Computed values

SrSb4O6Br2 (space group I4/mmm) (ε_biax = +1.5% in the (001) plane) was studied in HISS+SOC, where its calculated band gap equals 1.3 eV.
WCrPd6 (space group Pmm2) was studied in HSE06, where its calculated band gap equals 0.0 eV.